First-principles data

gas-phase ion-pair formation e⁻ + Hf(OMe)4 → Hf(OMe)3⁺ + OCH3⁻ + e⁻ | r2SCAN-D4//ωB97X-D3(BJ) (remark: not checked against measurements) | reaction threshold energy from thermochemistry at 0 K 9.45 eV
the aqueous cleavage of the Si-N bond of Si(OH)2-NH in the ring Si(OH)2NH(SiH2NH)3 (a cluster model of silicon nitride) by H3PO4, 3 further explicit waters, etchant at 1 mol/L, associative path | ωB97M-V/C-PCM//B3LYP-D4 (remark: this method missed its lab check) | Gibbs free energy of the reactant complex relative to the separated reactants at 25 °C 16.6 kJ/mol | ΔG‡(TS1) vs. separated reactants (Si–O formation, 25 °C) 37.7 kJ/mol | G_rel of the intermediate (adduct, 25 °C, separated reactants as reference) 2.4 kJ/mol | ΔG(isolated reactants → transition state 2) for cleavage of the Si–N bond at 25 °C 18.3 kJ/mol | free energy of the product complex with respect to the isolated reactants at 25 °C -41.0 kJ/mol
formation of a rearranged Al(CF3)Cl⁺ ion via e⁻ + Al(CF3)Cl2 → Al(CF3)Cl⁺ + Cl + 2e⁻ in the gas phase | CCSD(T)//ωB97X-D3(BJ) (remark: not checked against measurements) | reaction threshold energy from thermochemistry at 0 K 11.34 eV
zincite (ZnO), pair made of Na replacing Zn and an O vacancy, charge -1 | DFT (r2SCAN) (remark: the vacancy's electrons may be shared out unevenly) | average net Bader charge of 3 zinc atoms at a distance of 2.3 Å from the defect centre 0.86 e | average net Bader charge of 3 oxygen atoms at a distance of 2.7 Å from the defect centre -1.30 e | Bader effective charge of an individual O atom at a distance of 2.9 Å from the defect center -1.28 e | average net Bader charge of 4 oxygen atoms at a distance of 3.3 Å from the defect centre -1.27 e | average net Bader charge of 2 zinc atoms at a distance of 3.4 Å from the defect centre 1.26 e | average net Bader charge of 2 oxygen atoms at a distance of 3.8 Å from the defect centre -1.27 e
H–Si(111) (one Si–H bond per top-layer atom), C atom (in C2H5O2; bonded to 3 H and C) of reacted acetic acid (turned into C2H5O2 (with H from the slab, on Si)), coverage 0.87 per nm² | PBEsol ΔSCF on r2SCAN+rVV10 geometries (remark: not checked against measurements; other products may be lower) | C 1s CLS vs. the C site with 3 H and one C as bonded neighbors in gas-phase AcOH -1.53 eV
wurtzite AlN alloyed with Sc at 8.33% of the cation sites, (0001) film at -3% biaxial strain, one quasi-random Al44Sc4N48 cell, uniform polarization reversal through the layered hexagonal structure | DFT-PBEsol | half of the polarisation reversal 2P_s along the c-axis 144.2 μC cm⁻²
rutile GeO2 (space group P42/mnm), interstitial Al | DD-RSH-CAM (remark: this charge state isn't settled) | shortest Al–O bond length, q = +3 1.74 Å
gaseous SiMe2(OSiMe3)2⁺, doublet, cation of: octamethyltrisiloxane | ωB97X-D3(BJ) | minimum Hirshfeld spin population on a single CH3 group 0.00 | Hirshfeld spin pop. per CH3 group (max) 0.67 | minimum Hirshfeld atomic spin population ρs(Si) 0.00 | highest silicon atomic spin population (Hirshfeld) 0.14 | minimum Hirshfeld atomic spin population ρs(O) 0.00 | highest oxygen atomic spin population (Hirshfeld) 0.07
amorphous Si4O5N2, reaction Si-N + HF → Si-F + H-N of one molecule with one Si-N bond, at one 1.73 Å bond picked as typical, with the attacked Si bonded to 2 O and 2 N, and the leaving N to 3 Si at angles of 107° and 129° to the bond | PBE0-D3(BJ) on r2SCAN+rVV10 geometries (remark: a learned potential made the glass; the attacked bond doesn't fully break) | calculated gamma-point energy gap of the simulation cell at the TS geometry 6.75 eV | calculated Γ-point band gap of the product supercell 6.72 eV
zinc blende AlN with B on 12.5% of the cation sites, stress-free, one quasi-random Al42B6N48 cell | DFT (LDA) (remark: the same calculation in HSE06 missed its lab check) | calculated Eg (counting any defect levels) 3.10 eV
F_O defect in a-In-Zn-O (In/Zn = 1/2), at an O site originally bonded to Zn at 1.86 Å, Zn at 1.90 Å, Zn at 1.90 Å | hybrid DFT (HSE06) (remark: a learned potential made the glass; not checked against measurements; one site in one model) | ΔE_rxn of O vacancy filling (½F2 reference, charge 0 → +1, EF = EC, negative when favored) -4.20 eV | ΔE_rxn of O vacancy filling (½F2 reference, charge +2 → +1, EF = EC, negative when favored) -4.60 eV
amorphous indium zinc oxide (In:Zn = 1:1 in atomic ratio) with interstitial hydrogen, 162-atom sample no. 5 | HISS (remark: a learned potential made the glass; the activation energy is too high, to judge by measurements) | minimax barrier for long-range diffusion starting at the lowest-energy site, charge state +1 1.33 eV
solid Al(C11H22N3Si2)(Me)2 (C11H22N3Si2 has SMILES C[Si](C)(C)[N-]c1cccc(N[Si](C)(C)C)n1), molecular crystal, space group P21/c, 4 formula units per primitive cell | rev-vdW-DF2 (remark: this method missed its lab check on differences between like compounds; this functional's sublimation energies depend on the pseudopotentials) | energy of sublimation in the static-lattice approximation 119.7 kJ/mol | molar enthalpy of sublimation at T = 298 K, taken as the electronic sublimation energy minus 2RT 114.8 kJ/mol | E_coh (relative to isolated molecules at the in-crystal geometry) 125.7 kJ/mol | single-molecule energy change on optimisation in vacuo from the solid-state geometry -5.9 kJ/mol
gas-phase dissociative electron attachment e⁻ + GeMeCl3 → GeMeCl2⁻ + Cl | PBE0-D3(BJ)//ωB97X-D3(BJ) (remark: not checked against measurements) | reaction threshold energy from thermochemistry at 0 K 1.20 eV
F on O's site in amorphous In-Ga-Zn oxide (In:Ga:Zn = 1:4:1), mean over sites | DFT (r2SCAN) (remark: a learned potential made the glass; not checked against measurements) | ΔE_rxn of O vacancy filling (½F2 reference, charge 0 → +1, EF = EC, negative when favored) -4.60 eV | ΔE_rxn of O vacancy filling (½F2 reference, charge +2 → +1, EF = EC, negative when favored) -4.81 eV
gas-phase ion-pair formation e⁻ + SiH3(OSiMe3) → SiH2(OSiMe3)⁺ + H⁻ + e⁻ | CCSD(T)//ωB97X-D3(BJ) (remark: not checked against measurements) | reaction threshold energy from thermochemistry at 0 K 9.91 eV
bixbyite In2O3 (space group No. 206), pair made of a H interstitial defect and an O interstitial, charge +1, atom: In with 7 O at 2.12 to 2.35 Å, 2.2 Å from the defect | DFT (r2SCAN) | net Bader charge on In in the ground state 1.96 e | defect-induced change in the Bader charge on indium 0.03 e
reaction MoO2Br2(g) + 5 SiH2I2(g) → MoSi2(s) + SiBr2(g) + 2 SiO(g) + 5 H2(g) + 10 I(g) | ωB97M(2) with measured sublimation enthalpies and rev-vdW-DF2's formation energy of the solid (remark: the same calculation in ωB97M-V missed its lab check) | ΔH(298 K) of reaction 18.34 eV
(001) SrTiO3/BaZrO3 perovskite SL, 3 and 1 cation planes in turn, stress-free, space group Pc | DFT-PBEsol (remark: not checked against measurements) | frequency of the lowest optical mode at Γ in the 40-atom cell without LO-TO splitting 52 cm-1 | highest long-wavelength optical phonon frequency (40-atom cell, no longitudinal-transverse splitting) 821 cm-1
the reaction Si2H6* + Cl* → SiH3SiH2* + HCl* on Co/Si-terminated CoSi(100) | rev-vdW-DF2 | breaking Si-H bond distance at the TS 2.07 Å | H–Cl distance in the transition state, forming bond 1.51 Å | abs(ν_imag) at the TS, rigid slab 526 cm-1 | net Bader charge of the adsorbate at the transition state -0.21 e | change in forward activation energy on including zero-point energy -0.12 eV
the reaction O2* → 2 O* on Ni(111) | optB88-vdW//rev-vdW-DF2 (remark: the same calculation in rev-vdW-DF2 missed its lab check; it probably has a faster way to split) | reaction barrier measured from the adsorbed reactant 0.04 eV | apparent activation barrier, referenced to the gas-phase reactant -1.69 eV
cubic diamond (C), substitutional Mg, charge -2, no free-carrier scattering, 1e20 defects/cm³ | r2SCAN + T-matrix and Boltzmann transport (remark: this method missed its lab check on dopants that give free carriers) | average phonon-defect scattering rate at 4 THz 0.56 ns⁻¹ | average phonon-defect scattering rate at 6 THz 4.2 ns⁻¹ | average phonon-defect scattering rate at 8 THz 53 ns⁻¹ | average phonon-defect scattering rate at 12 THz 120 ns⁻¹ | average phonon-defect scattering rate at 16 THz 170 ns⁻¹ | average phonon-defect scattering rate at 24 THz 120 ns⁻¹
gaseous AlH2(AsH3), name: (arsine)dihydridoaluminium | ωB97X-D3(BJ) | ZPE correction 1.009 eV | smallest harmonic wavenumber 139 cm-1 | highest harmonic vibrational frequency 2344 cm-1
short-circuited Pd/o-Hf0.5Zr0.5O2/Pd heterostructure (polar Pca2_1 phase, all layers (111)-oriented), 6 cation planes thick, ordered alloy, fcc Pd strained to fit the film, abrupt single-domain model, polarization counted from cubic fluorite, at the interface that the polarization points away from | r2SCAN+rVV10 (remark: not checked against measurements) | number of contacts from film Zr to electrode Pd, normalized by interface area 13.3 per nm² | shortest contact distance between film Zr and electrode Pd atoms 3.06 Å | ⟨d⟩ of Zr(film)–Pd(electrode) contacts 3.42 Å